[HSE] C6H4Cl2CuN2S(010) surface (P21/m, monoclinic), Cl-terminated, with Cu beneath, from the bulk band edges: conduction band minimum below the vacuum level = 4.82 eV
[r²SCAN] L12 Ni3Pt, single hafnium impurity atom (remark: it replaces Ni): solution energy referenced to the solute chemical potential at saturation = 1.76 eV, change in volume on solute incorporation = 9.3 Å³ per solute atom, impurity magnetic moment = -0.1 μB
[r²SCAN+rVV10 with HSE06 band edges] NbS4 (C2/c, monoclinic), Nb vacancy defect (remark: further charges may be stable; From another starting structure this defect rearranged the whole cell, so a lower form exists, its energies are upper limits, and its levels may be wrong): zero-phonon line for electron capture in charge state 0 = 0.84 eV, E_rel (e⁻ capture at q = 0) = 0.50 eV, mean phonon energy ħω for electron capture at q = 0 = 18 meV, Huang–Rhys factor (lower bound) for electron capture in the 0 charge state = 27.0, classical barrier for electron capture by multiphonon emission at a center of charge 0 = 0.06 eV
[r²SCAN] ZnGaAsS (R3m, rhombohedral), self-trapped hole polaron (remark: no self-trapped carrier was found): EST = 0.00 eV
[r²SCAN+rVV10 with HSE06 band edges] Mg3Se2S (Cc, monoclinic), Se vacancy defect, Wyckoff position 4a at (0.38, 0.08, 0.13), chemical potentials most favourable to the defect: formation energy ΔEf with the Fermi level at the center of the bandgap = 1.46 eV
[r²SCAN] FeCo2B(110) surface (Pnma, orthorhombic), CoB-terminated, with FeCo beneath: vacuum work function = 4.87 eV
[r²SCAN] Hf3TiN2(011) surface (Amm2, orthorhombic), terminated by a half-occupied layer of N, with Hf beneath: vacuum work function = 4.23 eV
[r²SCAN with HSE06 band edges] BaSi2P2 (P42mc), Ge on P's site: charge-state transition level (0/1−) referenced to the VBM = 0.61 eV, charge-state transition level (0/1−) under the CBM = 0.73 eV
[r²SCAN] ScS(10-11) surface (P63/mmc, hexagonal), Sc-terminated, with S beneath: vacuum work function = 3.04 eV
[HSE] monoclinic ZrO2, Cl substitutional on O adjacent to a Ca substitutional on Zr: metastable charge-state transition level (0/1−) referenced to the VBM = 0.92 eV, metastable charge-state transition level (0/1−) under the CBM = 4.29 eV
[r²SCAN with HSE06 band edges] BaZrO3 (R-3c, rhombohedral), N substitutional on O (remark: further charges may be stable): zero-phonon line for electron capture in charge state 0 = 2.77 eV, E_rel (e⁻ capture at q = 0) = 1.08 eV, mean phonon energy ħω for electron capture at q = 0 = 53 meV, Huang–Rhys factor (lower bound) for electron capture in the 0 charge state = 20.5, classical barrier for electron capture by multiphonon emission at a center of charge 0 = 0.66 eV, free-to-bound emission peak (radiative electron capture, initial q = 0) = 1.69 eV
[r²SCAN] TaCoSi (Pnma), (001) surface, ending in Co over Si: vertical relaxation of surface cobalt (negative towards the centre of the slab) = -0.23 angstrom
[r²SCAN] Ni5Ge(11-2) surface (C2/m, monoclinic), Ni5Ge-terminated, with Ni5Ge beneath: vacuum work function = 4.93 eV
[r²SCAN] Cu9O2(PO4)4(OH)2 (P-1), (01-1) surface, ending in O over Cu, from the bulk band edges: ionisation energy = 6.44 eV
[r²SCAN with HSE06 band edges] cubic Zn2Ti3O8, interstitial Ti (remark: further charges may be stable): FWHM at 300 K of the luminescence from hole capture by a centre of charge +3 = 0.60 eV
[r²SCAN] Zn2PN3(010) surface (Cmc21, orthorhombic), N-terminated, with Zn2P beneath: specific surface energy = 1.59 J/m²
[HSE] zinc-blende GaSb (F-43m), Be on Ga's site next to Be on Ga's site: binding energy Eb for (Be_Ga–Be_Ga)′′ from Be_Ga′ + Be_Ga′ (isolated defects minus complex) = -0.26 eV
[r²SCAN] TaAs (I41md, tetragonal), single silicon impurity atom (remark: it replaces As): solution energy referenced to the solute chemical potential at saturation = 0.70 eV, change in volume on solute incorporation = -0.9 Å³ per solute atom
[r²SCAN+rVV10] BaCaPtAl (R3m, rhombohedral): layer exfoliation energy = 39.1 meV/Å^2, energy cost per atom of exfoliating a layer = 157 meV atom⁻¹, exfoliation energy relative to a lower-energy bulk stacking = 40.0 meV/Å^2, density of states D(EF) of the free-standing layer = 0.88 per eV per atom, vacuum level difference between the two sides of the monolayer = 0.19 eV
[r²SCAN] Sc4SeS2 (R-3m, rhombohedral), single bismuth impurity atom (remark: it replaces Se): solution energy referenced to the solute chemical potential at saturation = 0.95 eV, change in volume on solute incorporation = 11.8 Å³ per solute atom
[r²SCAN+rVV10] Ga2Se5 (C2/m, monoclinic): minimum Ga–Se interatomic distance = 2.34 angstrom, smallest selenium–selenium separation d_min = 2.67 angstrom
[r²SCAN] TaNi3Pt4(101) surface (I4/mmm, tetragonal), terminated by a half-occupied layer of Ni, with Pt, Ni, Pt and Ta beneath: vertical relaxation of surface nickel (negative towards the centre of the slab) = -0.24 angstrom
[r²SCAN+U+rVV10] LiWCl6 (P1, triclinic): layer exfoliation energy = 12.4 meV/Å^2, energy cost per atom of exfoliating a layer = 51 meV atom⁻¹, monolayer ionization energy = 7.12 eV
[r²SCAN] Nb5Si3B(10-11) surface (P63/mcm, hexagonal), Nb2B-terminated, with NbSi beneath and, on the other side, NbSi-terminated, with NbSi and NbSi beneath: mean surface energy γ = 2.61 J/m², mean direction-averaged surface stress (tensile positive) = 2.0 N/m